Calculated properties

entrance-channel complex of the gas-phase RhCl(CO) + Cl2 → RhCl3(CO) oxidative addition, triplet multiplicity by ωB97X-D3(BJ) => Cl-Cl distance (bond that the reaction breaks) 1.99 Å, Cl-Cl Mayer bond order (bond that the reaction breaks) 1.06, Rh-Cl distance (shorter bond that the reaction forms) 2.64 Å, Rh-Cl Mayer bond order (shorter bond that the reaction forms) 0.27, Rh-Cl distance (longer bond that the reaction forms) 3.93 Å, Rh-Cl Mayer bond order (longer bond that the reaction forms) 0.03
reactant complex of the gas-phase oxidative addition Ir(MeCp) + Cl2 → Ir(MeCp)Cl2, triplet multiplicity by ωB97X-D3(BJ) => Cl-Cl distance (bond that the reaction breaks) 1.99 Å, Cl-Cl Mayer bond order (bond that the reaction breaks) 1.08, Ir-Cl distance (shorter bond that the reaction forms) 4.96 Å, Ir-Cl Mayer bond order (shorter bond that the reaction forms) 0.00, Ir-Cl distance (longer bond that the reaction forms) 6.88 Å, Ir-Cl Mayer bond order (longer bond that the reaction forms) 0.00